Computed values

Cu$_{2}$O(100) with a bridging OH density of 5.6 nm⁻², as a model of the native oxide on Cu, reaction O-H* + MoCl5 → O-MoCl4* + HCl at a full inhibitor layer of ethanol (bound by EtOH + OH* → C2H5O* + H2O; 5.6 per nm²), less one molecule per cell,, in-plane cell area 1.43 nm²
functional: r2SCAN+rVV10
remark: not checked against measurements; an unconfirmed saddle
ΔE‡ relative to the separated reactants: -1.01 eV
E$_{a}$ from the adsorbed state: 0.91 eV
E$_{TS}$(inhibited) − E$_{TS}$(uninhibited), each at its best site: 1.23 eV

freestanding nanosheet of polar Pmn2_1-phase HfO$_{2}$ with (011) faces and 5 cation layers, indices referred to a 3.4 × 5.1 × 3.8 Å cell, clean surfaces, faces labeled by the as-cut polarization
functional: r2SCAN+rVV10
remark: not checked against measurements; the film left that phase as it relaxed, and what it became depends on the search
average bond length d$_{avg}$ in cation layer 1 counted from the face on the positive side of the polarization: 2.104 Å
average bond length d$_{avg}$ in cation layer 2 counted from the face on the positive side of the polarization: 2.121 Å
average bond length d$_{avg}$ in cation layer 3 counted from the face on the positive side of the polarization: 2.120 Å
average bond length d$_{avg}$ in cation layer 4 counted from the face on the positive side of the polarization: 2.121 Å
average bond length d$_{avg}$ in cation layer 5 counted from the face on the positive side of the polarization: 2.104 Å

aqueous cleavage of the Si-Sb bond of SiH2(OH)-SbH2 (a cluster model of antimony-doped silicon) by HF, extra explicit waters: 3, etchant: 1 M, mechanism: associative
functional: ωB97M-V/C-PCM//B3LYP-D4
remark: this method missed its lab check; the change with temperature is unreliable
log10 of the per-bond transition state theory rate in s⁻¹ at 80 °C in 1 M etchant: 2.3

polar orthorhombic (Pca21) HfO$_{2}$ with Sm on 18.8% of the cation sites and compensating vacancies on 4.69% of the O sites, zero stress, single Hf$_{26}$Sm$_{6}$O$_{61}$ SQS, single domain, axis 1 ∥ long axis, axis 3 ∥ P (fluorite reference)
functional: DFT-PBEsol
remark: not checked against measurements; the polar phase is strongly distorted
e$_{33}$: -0.56 C/m²
e$_{31}$: -0.21 C/m²
e$_{32}$: -0.32 C/m²
e$_{15}$: 0.17 C/m²
e$_{24}$: 0.59 C/m²

amorphous W$_{2}$C with one added Cu atom, initially placed in the largest voids and relaxed, averaged over sites
functional: DFT (r2SCAN)
remark: a learned potential made the glass
atoms-in-molecules (AIM) charge on Cu in its relaxed site: -0.19 e
V$_{Bader}$(Cu) at the energy minimum: 10.9 Å³
μ(Cu) at the equilibrium site: 0.0 Bohr magnetons
shortest Cu–X distance (X = any atom), relaxed geometry: 2.06 Å

Ta$_{3}$N$_{5}$ (space group Cmcm), B incorporated on the N sublattice, 4c Wyckoff site, 4 Ta neighbors at an average of 2.14 Å, chemical potentials referenced to the elemental phases (Δμ$_{i}$ = 0)
functional: hybrid DFT (HSE06)
remark: a lower state may be missing; not checked against measurements
energy of formation for net charge 0 with the electron chemical potential at the VBM: 3.60 eV

Pb2ZrTiO6 (space group R3m), S on O's site, on the 9b site with 1 Ti + 1 Zr neighbours at a mean 2.05 Å, in the growth that favours it most, with chemical potentials relative to the elements of -0.92 eV for S and -2.09 eV for O
functional: r2SCAN with HSE06 band edges
remark: an unsure finite-size correction; not checked against measurements
energy of formation for net charge +6 with the electron chemical potential at the VBM: -5.16 eV

amorphous Al2O3 with 7.2 OH per nm², Si atom (bonded to C and 3 Cl, and to O of the surface) of intact adsorbed Si(nPr)Cl3, coverage 0.90 per nm²
functional: HSE06 ΔSCF on r2SCAN+rVV10 geometries
remark: its lab check passed, but had no case like this; one small patch, and a learned potential made the glass; the surface is metastable, as it has a lower form; at best metastable, as a reacted form is lower; a bond of the surface opens
Si 2p3/2 XPS binding energy referred to the vacuum level of the surface before adsorption and calibrated to a single measured peak: 108.09 eV

isolated neutral Ti–Ti atom pair, spin treatment: unrestricted, state: lowest found
functional: scalar-relativistic r2SCAN
net number of unpaired electrons at 1.8 Å: 2

water-induced Si–Si bond scission in the Si(OH)$_{3}$-SiH$_{3}$ cluster model of silicon in aqueous solution, 1 further explicit water, in pure water, associative path
functional: ωB97M-V/SMD//B3LYP-D4
remark: this method missed its lab check; the change with temperature is unreliable
largest free energy barrier at 80 °C measured from the reactants or any preceding minimum: 119.9 kJ/mol
log₁₀(k$_{TST}$/s⁻¹) per bond (pure H₂O, 80 °C): -4.9
largest free energy barrier at 160 °C measured from the reactants or any preceding minimum: 130.7 kJ/mol
log₁₀(k$_{TST}$/s⁻¹) per bond (pure H₂O, 160 °C): -2.8

C54 TiSi$_{2}$ (space group Fddd), Al incorporated on the Ti sublattice
functional: RPBE
remark: not checked against measurements
V$_{rel}$: 1.5 Å³
slope of the defect formation energy versus biaxial strain in the (001) plane (tensile positive): 5 meV/%
strain derivative of the defect formation energy under uniaxial tension along [100]: 20 meV/%

reaction of the SiO$_{2}$ model cluster Si(OSiH$_{3}$)$_{2}$F-OSiH$_{3}$ with two molecules of HF in water that breaks the Si–O bond, 3 more waters included explicitly, 1 mol dm⁻³ etchant with its components already associated, proceeds associatively
functional: ωB97M-V/SMD//B3LYP-D4
remark: this method missed its lab check
electronic energy of the reactant complex relative to the isolated reactants: -28.7 kJ/mol
E$_{el}$(TS1) − E$_{el}$(separated reactants) for Si–F bond formation with H transfer: -20.1 kJ/mol
E$_{el}$(INT1, adduct) − E$_{el}$(separated reactants): -39.9 kJ/mol
ΔE(TS2, 2 H transfers) relative to separated reactants: -18.7 kJ/mol
electronic energy change on forming the second intermediate (an adduct) from the isolated reactants: -26.6 kJ/mol
E$_{elec}$(TS3, Si–O cleavage) − ΣE_elec(isolated reactants): -20.4 kJ/mol